- Mg<sub>2</sub>PdAl in No. 194: PET-OMat-S (machine-learned potential) lowest optical phonon frequency at Γ (imaginary shown as negative) 84.38 cm-1
- C<sub>2</sub>Cl<sub>4</sub>N<sub>3</sub>Bi in No. 63: rVV10 lowest optical phonon frequency at Γ (imaginary shown as negative) -108.5 cm-1
- Mo<sub>4</sub>HfSiN<sub>2</sub> in No. 187: SevenNet-0 (machine-learned potential) lowest optical phonon frequency at Γ (imaginary shown as negative) 48.26 cm-1
- In<sub>3</sub>Ga<sub>2</sub>N<sub>2</sub>Sb<sub>3</sub> in No. 5: PET-MAD-S 1.6 (machine-learned potential) lowest optical phonon frequency at Γ (imaginary shown as negative) 59.97 cm-1
- In<sub>2</sub>GaSbN<sub>4</sub> in No. 38: PET-OMat-S (machine-learned potential) lowest optical phonon frequency at Γ (imaginary shown as negative) 54.44 cm-1
- Ta<sub>7</sub>Pd<sub>6</sub> in No. 166: EAM (force field) lowest optical phonon frequency at Γ (imaginary shown as negative) 28.24 cm-1
- Sb<sub>3</sub>AlN<sub>2</sub>As<sub>2</sub> in No. 156: MACE-MPA-0 (machine-learned potential) lowest optical phonon frequency at Γ (imaginary shown as negative) 17.31 cm-1
- HgMgTe<sub>2</sub> in No. 160: PET-OMat-S (machine-learned potential) lowest optical phonon frequency at Γ (imaginary shown as negative) 27.45 cm-1
- Ni<sub>3</sub>Au<sub>3</sub>Ga<sub>2</sub> in No. 47: PBEsol lowest optical phonon frequency at Γ (imaginary shown as negative) 52.81 cm-1
- C16H6S6 in C2/c, at 3 GPa: rVV10 lowest optical phonon frequency at Γ (imaginary shown as negative) 40.18 cm-1
- BaPdSn<sub>2</sub> in No. 63: PET-MAD-S 1.6 (machine-learned potential) lowest optical phonon frequency at Γ (imaginary shown as negative) 37.30 cm-1
- MgTa<sub>2</sub>B<sub>6</sub> in No. 191: GAM lowest optical phonon frequency at Γ (imaginary shown as negative) 217.7 cm-1